Simulation summary

amorphous InGaZnO4 (a-InGaZnO4), O atom (neighbours Ga at 1.81 Å (which has 3 O), Zn at 1.95 Å (4 O), In at 2.08 Å (6 O); 3.07 Å from the defect) at an O vacancy holding one H (charge 0; as H on metal; the missing O was bonded to 2 Ga and 1 Zn; nearest metals Ga at 1.7 Å, Ga at 1.8 Å, Zn at 2.0 Å, Zn at 3.8 Å and In at 3.8 Å)
functional: HSE06 on r²SCAN geometries
remark: not checked against measurements; a learned potential made the glass; it may ionize in a larger cell; this form is never the stable one in HSE06
isotropic ¹⁷O hyperfine constant a_iso: -28.0 MHz
¹⁷O HFC tensor principal value of least magnitude: -20.1 MHz
intermediate-magnitude ¹⁷O A-tensor principal component: -20.4 MHz
principal ¹⁷O HFCC (largest in magnitude): -43.4 MHz